First-principles data

When Ti2IrPd (space group P4/mmm) is calculated with r²SCAN, the nearest-neighbour bond length d(Ti–Ir) is 2.68 angstrom and the nearest-neighbour bond length d(Ti–Pd) is 2.80 angstrom.
We ran r²SCAN on Ba2MgCu3Sn4 (space group P-4m2) and found that its nearest-neighbour bond length d(Cu–Sn) is 2.69 angstrom, its nearest-neighbour bond length d(Mg–Sn) is 2.82 angstrom and its nearest-neighbour bond length d(Ba–Sn) is 3.54 angstrom.
We ran r²SCAN on the Ta-Cu-Au compound TaCu$_{4}$Au (space group No. 216) and found that its NN Cu–Cu separation is 2.40 angstrom, its nearest-neighbour bond length d(Cu–Au) is 2.82 angstrom and its nearest-neighbour bond length d(Ta–Cu) is 2.82 angstrom.
We ran r2SCAN+U on KTl₂UBr₆ (space group R3, rhombohedral) and found that its nearest-neighbour bond length d(U–Br) is 2.92 angstrom, its nearest-neighbour bond length d(K–Br) is 3.22 angstrom and its nearest-neighbour bond length d(Tl–Br) is 3.32 angstrom.
We ran r²SCAN on the La-Sc-Pd-Ga compound La$_{2}$ScPd$_{4}$Ga$_{3}$ (space group No. 115) and found that its nearest-neighbour bond length d(Pd–Ga) is 2.53 angstrom, its nearest-neighbour bond length d(Sc–Pd) is 2.69 angstrom and its nearest-neighbour bond length d(La–Ga) is 3.28 angstrom.
When the Ca-Cu-Ag compound Ca$_{4}$Cu$_{3}$Ag (space group No. 25) is calculated with r²SCAN, the NN Cu–Cu separation is 2.46 angstrom, the nearest-neighbour bond length d(Cu–Ag) is 2.61 angstrom, the nearest-neighbour bond length d(Ca–Cu) is 2.96 angstrom and the nearest-neighbour bond length d(Ca–Ag) is 3.12 angstrom.
We ran r2SCAN+U+rVV10 on CrBrCl$_{2}$ (space group No. 12) and found that its nearest-neighbour bond length d(Cr–Cl) is 2.35 angstrom and its nearest-neighbour bond length d(Cr–Br) is 2.50 angstrom.
We ran r²SCAN on Pd3Si (space group C2/m) and found that its nearest-neighbour bond length d(Pd–Si) is 2.33 angstrom.
We ran r²SCAN on the Ti-Ni-Rh-Ga compound TiNiRhGa (space group No. 216) and found that its nearest-neighbour bond length d(Ni–Ga) is 2.59 angstrom and its nearest-neighbour bond length d(Ti–Rh) is 2.59 angstrom.
We ran r²SCAN on cesium lithium plutonium oxide (Cs$_{4}$LiPu$_{3}$O$_{12}$) (space group No. 42) and found that its nearest-neighbour bond length d(Pu–O) is 1.83 angstrom, its nearest-neighbour bond length d(Li–O) is 1.94 angstrom and its nearest-neighbour bond length d(Cs–O) is 3.04 angstrom.
We ran r²SCAN on calcium silver fluoride (CaAg$_{6}$F$_{8}$) (space group No. 148) and found that its nearest-neighbour bond length d(Ag–F) is 2.25 angstrom and its nearest-neighbour bond length d(Ca–F) is 2.35 angstrom.
We ran r2SCAN+rVV10 on sodium scandium neptunium selenide (Na$_{3}$ScNp$_{2}$Se$_{6}$) (space group No. 12) and found that its nearest-neighbour bond length d(Sc–Se) is 2.75 angstrom, its nearest-neighbour bond length d(Np–Se) is 2.92 angstrom and its nearest-neighbour bond length d(Na–Se) is 2.96 angstrom.
When VFeAs₂ (space group Pmc2₁, orthorhombic) is calculated with r²SCAN, the nearest-neighbour bond length d(Fe–As) is 2.41 angstrom and the nearest-neighbour bond length d(V–As) is 2.49 angstrom.
We ran r²SCAN on Au2InBi (space group Pmmn) and found that its NN Au–Au separation is 2.75 angstrom, its nearest-neighbour bond length d(Au–In) is 2.84 angstrom and its nearest-neighbour bond length d(Au–Bi) is 2.99 angstrom.
We ran r²SCAN on silver rhodium selenide (AgRhSe$_{4}$) (space group No. 10) and found that its NN Se–Se separation is 2.43 angstrom, its nearest-neighbour bond length d(Rh–Se) is 2.48 angstrom and its nearest-neighbour bond length d(Ag–Se) is 2.54 angstrom.
When the Y-Co-Ag compound Y$_{3}$CoAg (space group No. 2) is calculated with r²SCAN, the NN Co–Co separation is 2.23 angstrom, the nearest-neighbour bond length d(Y–Co) is 2.76 angstrom and the NN Ag–Ag separation is 2.80 angstrom.
We ran r²SCAN on Zr6Co2Zn (space group Immm) and found that its nearest-neighbour bond length d(Zr–Co) is 2.49 angstrom and its nearest-neighbour bond length d(Zr–Zn) is 2.79 angstrom.
When the Ca-Y-Ni compound Ca$_{2}$YNi$_{9}$ (space group No. 166) is calculated with r²SCAN, the NN Ni–Ni separation is 2.39 angstrom, the nearest-neighbour bond length d(Y–Ni) is 2.84 angstrom and the nearest-neighbour bond length d(Ca–Ni) is 2.87 angstrom.
We ran r²SCAN on scandium cobalt germanide (Sc$_{12}$Co$_{6}$Ge) (space group No. 204) and found that its NN Co–Co separation is 2.13 angstrom, its nearest-neighbour bond length d(Sc–Co) is 2.46 angstrom and its nearest-neighbour bond length d(Sc–Ge) is 3.15 angstrom.
When the Ca-Mg compound Ca$_{2}$Mg (space group No. 139) is calculated with r²SCAN, the nearest-neighbour bond length d(Ca–Mg) is 3.44 angstrom.
We ran r²SCAN on TbVB4 (space group Pbam) and found that its NN B–B separation is 1.76 angstrom, its nearest-neighbour bond length d(V–B) is 2.29 angstrom and its nearest-neighbour bond length d(Tb–B) is 2.63 angstrom.
We ran r²SCAN on Ba4IrAg (space group C2/c) and found that its nearest-neighbour bond length d(Ba–Ir) is 2.93 angstrom and its nearest-neighbour bond length d(Ba–Ag) is 3.48 angstrom.
When C$_{13}$H$_{17}$BrCl$_{2}$N$_{2}$OPtS (space group No. 2) is calculated with r2SCAN+rVV10, the nearest-neighbour bond length d(H–C) is 1.07 angstrom, the NN C–C separation is 1.35 angstrom, the nearest-neighbour bond length d(N–C) is 1.35 angstrom, the nearest-neighbour bond length d(O–S) is 1.47 angstrom, the nearest-neighbour bond length d(C–Br) is 1.91 angstrom and the nearest-neighbour bond length d(Pt–C) is 1.98 angstrom.
We ran r²SCAN on the Fe-Ru-Ga compound Fe$_{2}$RuGa (space group No. 123) and found that its NN Fe–Fe separation is 2.58 angstrom and its nearest-neighbour bond length d(Ru–Ga) is 2.58 angstrom.